compound & symmetry & case & method & work function [eV] \\
\hline
trigonal Mg$_3$Au & #165 & (10$\bar{1}$0) surface plane, terminated by Mg over MgAu & r2SCAN & 3.91 \\
cubic Cr$_3$Ga & #223 & (110) surface plane, terminated by 2 Ga over 2 Cr & r2SCAN & 4.53 \\
orthorhombic Y$_3$Si & #62 & (010) surface plane, terminated by Y over YSi & r2SCAN & 2.86 \\
tetragonal Mg$_3$HfRh$_4$ & #123 & (001) surface plane, terminated by 2 Mg over 2 Rh & r2SCAN & 2.93 \\
cubic Fe$_3$PdN & #221 & (100) surface plane, terminated by Fe$_2$N over FePd & r2SCAN & 4.15 \\
hexagonal antiperovskite LiBa$_3$N & - & (10$\bar{1}$1) surface plane, terminated by 2 Ba over N & r2SCAN+rVV10 & 2.41 \\
Y6Mg5Zn & Cmmm & (001) surface, ending in 3 Mg over 3 Y & r2SCAN & 3.48 \\
monoclinic Ca$_2$Fe$_2$Si$_2$C & #12 & (20$\bar{1}$) surface plane, terminated by Si over Fe & r2SCAN & 4.80 \\
tetragonal La$_2$Bi & #139 & (001) surface plane, terminated by La over Bi & r2SCAN+rVV10 & 2.44 \\
orthorhombic Li$_4$Ce$_3$Ge$_4$ & #71 & (001) surface plane, terminated by half a layer of Ce over 2 Li & r2SCAN & 2.80 \\
hexagonal Ca$_{10}$Pt$_7$Si$_3$ & #193 & (10$\bar{1}$1) surface plane, terminated by Ca over Pt, Ca, Ca and Ca & r2SCAN & 2.81 \\
G-phase V$_6$Ni$_{16}$Si$_7$ & - & (110) surface plane, terminated by 2 Ni over 2 V, 2 Ni and 4 Si & r2SCAN & 4.62 \\
tetragonal Sc$_2$ZrZnN & #123 & (100) surface plane, terminated by ScZn over ScZrN & r2SCAN & 2.89 \\
orthorhombic ScCo$_2$CP & #63 & (100) surface plane, terminated by ScCo$_2$CP over ScCo$_2$CP & r2SCAN & 4.39 \\
tetragonal PrIrIn$_5$ & #123 & (100) surface plane, terminated by PrIrIn$_2$ over 3 In & r2SCAN & 4.01 \\
Al₇Au₃Sm & R-3c, rhombohedral & (10-11) surface, outermost layer Al, subsurface Al, AuAl and Al & r2SCAN & 4.38 \\
orthorhombic Co$_5$Ge$_3$ & #65 & (110) surface plane, terminated by half a layer of CoGe over Co & r2SCAN & 4.57 \\
tetragonal CaRhBN & #129 & (101) surface plane, terminated by Ca over Rh & r2SCAN & 3.02 \\
orthorhombic Sc$_3$Ni$_2$Si$_4$ & #62 & (001) surface plane, terminated by Si over Ni (out of NiSi) and NiSi & r2SCAN & 4.59 \\
rhombohedral ordered Y$_2$Mg$_{0.5}$Zn$_{0.5}$Ag & #166 & (11$\bar{2}$0) surface plane, terminated by Y$_4$MgAg$_2$Zn over Y$_4$MgAg$_2$Zn & r2SCAN & 3.48 \\
Fe₂ErGe₂ & I4/mmm, tetragonal & (101) surface, outermost layer Fe, subsurface Ge & r2SCAN & 4.46 \\
orthorhombic Ba$_3$O & #67 & (010) surface plane, terminated by half a layer of Ba over Ba and O & r2SCAN+rVV10 & 2.32 \\
HoHg & Pm-3m & (111) surface, ending in Hg over Ho & r2SCAN & 3.86 \\
tetragonal SrNi$_2$Sb$_2$ & #139 & (103) surface plane, terminated by Ni over Sb & r2SCAN & 3.85 \\